We ran hybrid DFT (HSE06) on a neutral Ti vacancy (site 2 of 2) in Ti2IrO5 (C2/m) (48-atom cell) and found that its density of states within about 0.4 eV of the Fermi level is 0.029 states/eV per atom, its spin polarisation near the Fermi level is 44.78 %, its net spin moment of the cell is 2 μB and its largest spin moment on one atom is 0.660 μB. We ran MS1 on Sc2SbS (R3m) and found that its density of states within about 0.4 eV of the Fermi level is 0.570 states/eV per atom. When the point defect Se_S (next to 2 Ag and 2 As) in Ag₂AsS₃ (Cm, #8) (site fraction 1/15) is calculated with DFT (PBEsol), the density of states within about 0.4 eV of the Fermi level is 0.379 states/eV per atom. When the point defect Ga_Al in Mn₄AlGe (Pmc2₁, #26) (site fraction 1/4) is calculated with DFT (r2SCAN) (remark: doubtful: the cells may differ in a second way, such as a distortion that only some of them made, so their differences needn't come from the stated change), the density of states within about 0.4 eV of the Fermi level is 0.572 states/eV per atom, the spin polarisation near the Fermi level is -33.98 %, the net spin moment of the cell is 53.85 μB and the largest spin moment on one atom is 3.596 μB. When the point defect Sn_Cu in La₂CuO₄ (lanthanum copper oxide) (Cmce, #64) (site fraction 1/4) is calculated with DFT (PBEsol), the density of states within about 0.4 eV of the Fermi level is 0.087 states/eV per atom. When Ca₂Au₄AgGa₃ (P4̄m2, #115) is calculated with DFT (r2SCAN), the density of states within about 0.4 eV of the Fermi level is 0.382 states/eV per atom. When Ti3Ni (Pm-3n) is calculated with vdW-DF3-opt2, the density of states within about 0.4 eV of the Fermi level is 1.347 states/eV per atom. We ran DFT-LDA on the point defect Hf_Zr (next to 4 Mg and 8 Zr) in ordered Mg₀.₅Zn₀.₅Zr₂ (P4/mmm, #123) (site fraction 1/16) and found that its density of states within about 0.4 eV of the Fermi level is 0.963 states/eV per atom. We ran MGGAC on the neutral point defect Cr_Mo in MoCrC (P3m1, #156) (27 atoms per supercell) and found that its density of states within about 0.4 eV of the Fermi level is 0.740 states/eV per atom. When the neutral point defect Rh_Pd in RhPd₂Cu₅ (I4/mmm, #139) (32 atoms per supercell) is calculated with DFT (r2SCAN), the density of states within about 0.4 eV of the Fermi level is 0.898 states/eV per atom. When Cr₅Al₈ (R3m, #160) is calculated with DFT (PBEsol), the density of states within about 0.4 eV of the Fermi level is 0.841 states/eV per atom, the spin polarisation near the Fermi level is 0.07 % and the largest spin moment on one atom is 0.812 μB. When MnAg₈ (I4/mmm, #139) is calculated with BEEF-vdW, the density of states within about 0.4 eV of the Fermi level is 0.411 states/eV per atom, the spin polarisation near the Fermi level is -35.97 % and the largest spin moment on one atom is 4.042 μB. We ran DFT (PBEsol) on BaSrFeO₄ (Cmcm, #63) and found that its density of states within about 0.4 eV of the Fermi level is 0.392 states/eV per atom and its largest spin moment on one atom is 2.619 μB. We ran AM05 on PtAuAl₂ (P2₁/c, #14) and found that its density of states within about 0.4 eV of the Fermi level is 0.236 states/eV per atom. When Ca₃RhGa₃Ge₂ (P6̄2m, #189) is calculated with DFT (r2SCAN), the density of states within about 0.4 eV of the Fermi level is 0.435 states/eV per atom. We ran hybrid DFT (HSE06) on the neutral point defect La_Rh (site 2 of 2) in LaRh₂P₂ (P3₂21, #154) (30 atoms per supercell) and found that its density of states within about 0.4 eV of the Fermi level is 0.375 states/eV per atom. We ran N12 on the point defect P_As in Sc₂CoAs (Amm2, #38) (site fraction 1/6) and found that its density of states within about 0.4 eV of the Fermi level is 0.742 states/eV per atom. We ran DFT (PBEsol) on substitutional vanadium on the hafnium site (9-fold site) in Hf₂MoPtSi₂ (Pmn2₁, #31) (site fraction 1/8) and found that its density of states within about 0.4 eV of the Fermi level is 0.555 states/eV per atom. When bcc elemental chromium is calculated with DFT (PBEsol), the density of states within about 0.4 eV of the Fermi level is 0.788 states/eV per atom. When the point defect Mn_Ru in CsCl-type ruthenium monosilicide (Pm3̄m, #221) (site fraction 1/16) is calculated with BEEF-vdW, the density of states within about 0.4 eV of the Fermi level is 0.167 states/eV per atom. We ran hybrid DFT (HSE06) on the point defect Si_Sb in AuInSb (F4̄3m, #216) (site fraction 1/8) (remark: doubtful) and found that its density of states within about 0.4 eV of the Fermi level is 0.436 states/eV per atom. When Y₂IrNi (Fm3̄m, #225) is calculated with DFT (PBEsol), the density of states within about 0.4 eV of the Fermi level is 0.536 states/eV per atom. We ran DFT (r2SCAN) on the point defect Si_Al in AlB₂ (aluminium diboride) (P6/mmm, #191) (site fraction 1/8) and found that its density of states within about 0.4 eV of the Fermi level is 0.124 states/eV per atom. We ran rVV10 on Sn3Se4 (C2/m) and found that its density of states within about 0.4 eV of the Fermi level is 0.511 states/eV per atom. When the point defect Ca_La in LaVNiP₂ (I4̄m2, #119) (site fraction 1/5) is calculated with r²SCAN+rVV10, the density of states within about 0.4 eV of the Fermi level is 0.426 states/eV per atom, the spin polarisation near the Fermi level is 34.83 %, the net spin moment of the cell is 8.891 μB and the largest spin moment on one atom is 1.466 μB. We ran DFT-LDA on the point defect Sn_Sb in CoZnSb (F4̄3m, #216) (site fraction 1/8) and found that its density of states within about 0.4 eV of the Fermi level is 0.766 states/eV per atom. We ran DFT (PBEsol) on Zr₂TaVGe₂ (Immm, #71) and found that its density of states within about 0.4 eV of the Fermi level is 0.547 states/eV per atom. We ran AM05 on the point defect Pb_Bi in Sr₃Pd₄Bi₂Sb₂ (P3̄m1, #164) (site fraction 1/8) and found that its density of states within about 0.4 eV of the Fermi level is 0.360 states/eV per atom. We ran DFT-LDA on the neutral point defect Va_O (site 4 of 4) in AgSO₄ (silver(II) sulphate) (P1̄, #2) (36 atoms per supercell) and found that its density of states within about 0.4 eV of the Fermi level is 0.286 states/eV per atom. When a neutral S-on-Sn antisite in CdSnS2 (P4/mmm) (32-atom cell) is calculated with hybrid DFT (HSE06), the density of states within about 0.4 eV of the Fermi level is 0.176 states/eV per atom. We ran hybrid DFT (HSE06) on Pt₅Ni₃Si₈ (Pm, #6) and found that its density of states within about 0.4 eV of the Fermi level is 0.195 states/eV per atom. When the point defect Si_As in Ba₂As (Pnma, #62) (site fraction 1/8) is calculated with hybrid DFT (HSE06), the density of states within about 0.4 eV of the Fermi level is 0.608 states/eV per atom.